{"formula": "WMoS4", "sg": "P-6m2", "case": "+2.4% uniaxial strain along [11-20], other dimensions held", "xc": "PBE+D3(BJ)", "mean distance to the nearest neighbour [Å]": 2.401, "shortest distance from S to its first shell of neighbours [Å]": 2.397, "longest distance from S to its first shell of neighbours [Å]": 2.420}
{"formula": "Fe2RhCo", "sg": "P4/mmm", "case": "+2.25% shear strain between [100] and [001]", "xc": "DFT-PBEsol", "mean distance to the nearest neighbour [Å]": 2.457, "shortest distance from Rh to its first shell of neighbours [Å]": 2.547, "longest distance from Rh to its first shell of neighbours [Å]": 2.907}
{"formula": "KZnP", "sg": "P6_3/mmc, no. 194", "case": "ε_biax = +2% in the (0001) plane, all other strains zero", "xc": "DFT-PBE", "mean distance to the nearest neighbour [Å]": 2.779, "shortest distance from K to its first shell of neighbours [Å]": 3.514, "longest distance from K to its first shell of neighbours [Å]": 3.514}
{"formula": "WMo2", "sg": "C2/m, no. 12", "case": "ε_biax = +2% in the (001) plane, all other strains zero", "xc": "DFT-PBEsol", "mean distance to the nearest neighbour [Å]": 2.732, "shortest distance from W to its first shell of neighbours [Å]": 2.732, "longest distance from W to its first shell of neighbours [Å]": 2.775}
{"formula": "Ru3Co5", "sg": "Pmm2", "case": "+3% biaxial strain in the (010) plane, other dimensions held", "xc": "DFT (LDA)", "mean distance to the nearest neighbour [Å]": 2.479, "shortest distance from Co to its first shell of neighbours [Å]": 2.467, "longest distance from Co to its first shell of neighbours [Å]": 2.665}
{"formula": "ZrSiO4", "sg": "Imm2", "case": "on the lattice of GeSiO4", "xc": "DFT-PBEsol", "mean distance to the nearest neighbour [Å]": 1.684, "mean distance from the Zr site to its 4 nearest neighbours [Å]": 1.936}
{"formula": "HfSn2S3Se3", "sg": "P3m1, no. 156", "case": "in the unit cell of TiSn2S3Se3", "xc": "PBE+D3(BJ)", "mean distance to the nearest neighbour [Å]": 2.602, "mean distance from the Hf site to its 6 nearest neighbours [Å]": 2.602}
{"formula": "monoclinic TiO", "sg": "C2/m, no. 12", "case": "ε_biax = -3% in the (001) plane, all other strains zero", "xc": "DFT-PBE", "mean distance to the nearest neighbour [Å]": 2.007, "shortest distance from O to its first shell of neighbours [Å]": 1.990, "longest distance from O to its first shell of neighbours [Å]": 2.142}
{"formula": "WV2S6", "case": "sheet", "xc": "DFT-PBE", "mean distance to the nearest neighbour [Å]": 2.364, "height between the outermost atoms [Å]": 3.083, "lattice constant a [Å]": 3.182, "lattice constant b [Å]": 16.56, "mean distance from the V site to its 6 nearest neighbours [Å]": 2.360}
{"formula": "ScTaO4", "sg": "P-4m2, no. 115", "case": "in the unit cell of YTaO4", "xc": "DFT-PBE", "mean distance to the nearest neighbour [Å]": 2.040, "mean distance from the Sc site to its 4 nearest neighbours [Å]": 2.087}
{"formula": "WCrS4", "sg": "P-6m2, no. 187", "case": "in the unit cell of WCrSe4", "xc": "rev-vdW-DF2", "mean distance to the nearest neighbour [Å]": 2.395, "mean distance from the S site to its 3 nearest neighbours [Å]": 2.395}
{"formula": "TiH2", "sg": "Fm-3m, no. 225", "case": "in the unit cell of ZrH2", "xc": "DFT-PBE", "mean distance to the nearest neighbour [Å]": 2.082, "mean distance from the Ti site to its 8 nearest neighbours [Å]": 2.082}